{"formula": "ordered Zr0.75Ti0.25PtSi", "sg": "Pm", "case": "-1% isotropic strain within the (001) plane", "xc": "r²SCAN", "maximum first-shell bond length around platinum [angstrom]": 3.055, "(001) out-of-plane strain [%]": 0.736}
{"formula": "ordered Mg0.25Cd0.25Zn0.5O", "sg": "P3m1", "case": "ordered P3m1 structure with 30% unlike-atom pairs", "xc": "PBE", "cell volume per atom [Å³ per atom]": 13.4}
{"formula": "Co2GaAl", "sg": "P4/mmm", "xc": "r²SCAN", "mean density of states in a window of roughly ±0.2 eV centred on EF [states/eV per atom]": 0.451, "average Fermi velocity [10⁵ m/s]": 2.542}
{"formula": "SnRbBr3", "sg": "Pm-3m", "case": "+1% isotropic strain within the (111) plane", "xc": "PBE0", "calculated Eg [eV]": 2.12}